DFT results

SrPdAuSi2 in No. 119 by PET-MAD-S 1.6 (machine-learned potential) (remark: without LO-TO splitting) → highest Γ-point phonon frequency 330 cm⁻¹
Pb5SSe2Te2 in Immm by PET-OMat-S (machine-learned potential) (remark: without LO-TO splitting) → highest Γ-point phonon frequency 172 cm⁻¹
Bi2S2Se in R-3m by rVV10 (remark: without LO-TO splitting) → highest Γ-point phonon frequency 241 cm⁻¹
LaPt2Zn4 in No. 136 by PET-OMat-S (machine-learned potential) (remark: without LO-TO splitting) → highest Γ-point phonon frequency 191 cm⁻¹
Mg2Pt3Al in Cmmm by PBEsol (remark: without LO-TO splitting) → highest Γ-point phonon frequency 360 cm⁻¹
Mg2SeTe in P4/mmm by PBEsol (remark: without LO-TO splitting) → highest Γ-point phonon frequency 245 cm⁻¹
Ru3Rh3Co2 in No. 166 by PBEsol (remark: without LO-TO splitting) → highest Γ-point phonon frequency 265 cm⁻¹
Cd3Zn2SeTe4 in I-4m2 by MACE-MPA-0 (machine-learned potential) (remark: without LO-TO splitting) → highest Γ-point phonon frequency 187 cm⁻¹
Y5RuAg4 in P4/mmm by MACE-MPA-0 (machine-learned potential) (remark: without LO-TO splitting) → highest Γ-point phonon frequency 170 cm⁻¹
Ca2CdAsSb in No. 36 by PET-MAD-S 1.6 (machine-learned potential) (remark: without LO-TO splitting) → highest Γ-point phonon frequency 225 cm⁻¹
BaBiS2F in No. 129 by SevenNet-l3i5 (machine-learned potential) (remark: without LO-TO splitting) → highest Γ-point phonon frequency 350 cm⁻¹
CuAu5Sn4 in No. 79 by PET-MAD-S 1.6 (machine-learned potential) (remark: without LO-TO splitting) → highest Γ-point phonon frequency 174 cm⁻¹
Rh4PdAl5 in No. 123 by SevenNet-0 (machine-learned potential) (remark: without LO-TO splitting) → highest Γ-point phonon frequency 360 cm⁻¹
TiRhAs in No. 189 by PBEsol (remark: without LO-TO splitting) → highest Γ-point phonon frequency 277 cm⁻¹
V4GaGeC2 in No. 187 by PET-MAD-S 1.6 (machine-learned potential) (remark: without LO-TO splitting) → highest Γ-point phonon frequency 682 cm⁻¹
TaNbInC in No. 187 by PBEsol (remark: without LO-TO splitting) → highest Γ-point phonon frequency 667 cm⁻¹